Task: estimate the TASK result for Pt substituting for Cu in Bi2CuO4 (P4/ncc) (1 in 4) (remark: not the ground state).
Answer: total spin moment per cell 2.999 μ_B and maximum local spin moment 0.624 μ_B

Task: estimate the r2SCAN+D3(BJ)-ATM result for Al_Sn (site 2 of 2) in TaSnO3 (C2) (1-in-6 replacement) (remark: doubtful: the moment doesn't fit the electron count, so bands are partly filled on this k-mesh).
Answer: total spin moment per cell 0.556 μ_B and maximum local spin moment 0.025 μ_B

Q: What does HSE06+D3(BJ) give for Br_S (site 4 of 8) in VMo2WS8 (P3m1) (1-in-24 replacement)?
A: The total spin moment per cell is 1.979 μ_B and the maximum local spin moment is 0.715 μ_B.

Q: What does HSE06 give for Cd_Ag in Ag3CrSe4 (P-43m) (Cd doping level: 8.33%)?
A: The total spin moment per cell is 5.528 μ_B and the maximum local spin moment is 2.707 μ_B.

Q: What does PBEsol+D3 give for neutral H_i in ordered Ba0.5Sr0.5Al2O4 (Imm2) (calculated in a cell of 28 atoms)?
A: The total spin moment per cell is 0.958 μ_B and the maximum local spin moment is 0.417 μ_B.

Q: What does HSEsol give for neutral H_i in ordered Ga0.5Al0.5P0.25As0.75 (Pmm2) (calculated in a cell of 32 atoms) (remark: doubtful)?
A: The total spin moment per cell is 0.500 μ_B and the maximum local spin moment is 0.048 μ_B.

Task: estimate the rVV10 result for Ge_W in 2H-tungsten(IV) selenide (1-in-18 replacement) (remark: doubtful: the moment doesn't fit the electron count, so bands are partly filled on this k-mesh).
Answer: total spin moment per cell 1 μ_B and maximum local spin moment 0.108 μ_B

Q: What does SOGGA11 give for H_O (2-fold site) in Ti2In2O7 (C2/m) (1-in-21 replacement)?
A: The total spin moment per cell is 1 μ_B and the maximum local spin moment is 0.327 μ_B.

Task: estimate the r2SCAN+rVV10 result for neutral V_Li (site 2 of 3) in CuLi5O4 (C2/m) (calculated in a cell of 40 atoms).
Answer: total spin moment per cell 1 μ_B and maximum local spin moment 0.191 μ_B

Task: estimate the LDA result for Pb_Al in AlK3O3 (C2/m) (1-in-4 replacement).
Answer: total spin moment per cell 1 μ_B and maximum local spin moment 0.142 μ_B

Q: What does GAM give for Se substituting for Cl in Ba4As2ClI (P2/m) (1 in 4)?
A: The total spin moment per cell is 0.999 μ_B and the maximum local spin moment is 0.179 μ_B.

Q: What does r2SCAN give for a neutral F vacancy in LiRaFeF6 (P312) (27-atom cell)?
A: The total spin moment per cell is 14 μ_B and the maximum local spin moment is 4.089 μ_B.